First-principles data

Crystal	Space group	Theory	Remark	Formation energy [eV/atom]
trigonal BaZnO₂ (barium zincate)	P3₁21	DFT-HSE06	-	-2.14
triclinic H₄InS₄Tl₃	P1	SOGGA	doubtful: it includes the strain energy of another functional's geometry	-0.12
rhombohedral Cl₆CsInRb₂	R3	PET-OMat-S (machine-learned potential)	-	-1.83
CdPbSe2	C2/m	optB88-vdW	doubtful: it includes the strain energy of another functional's geometry	-0.53